Computed values

1. trigonal CdIn6Ba2 (P-3m1, trigonal): hybrid DFT (HSE06) volume 29.9 Å³/atom
2. cubic CuTa (Pm-3m, cubic): DFT (r2SCAN) volume 14.9 Å³/atom
3. tetragonal CrV4S4 (I4/m, tetragonal): DFT (r2SCAN) density of states within about 0.2 eV of the Fermi level 0.569 states/eV per atom
4. orthorhombic Ga3InP2Sb2 (Cmm2, orthorhombic), uniaxial strain ∥ [100]: +3%: N12 volume 25.6 Å³/atom
5. monoclinic GaAlS2 (Cm, monoclinic), lattice fixed to that of AlGaSe2: r2SCAN+D3(BJ) computed smallest direct gap 1.922 eV
6. cubic AlLaF6 (Fm-3m, cubic), uniaxial strain ∥ [110]: +1%: DFT (r2SCAN) energy relative to the unstrained cell 0.250 meV/atom, uniaxial stress, positive in tension 0.458 GPa
7. trigonal Bi3CuAuCo (P-3m1, trigonal), P = 1.5 GPa: DFT (r2SCAN) lattice constant a 4.314 Å, lattice constant c 15.98 Å, density 12.20 g/cm³, mean distance to the nearest neighbour 2.681 Å, shortest distance from Cu to its first shell of neighbours 2.529 Å, longest distance from Cu to its first shell of neighbours 2.831 Å
8. monoclinic PbAg2SiSe2Te2 (C2, monoclinic): DFT-LDA electron effective mass 0.46 m_e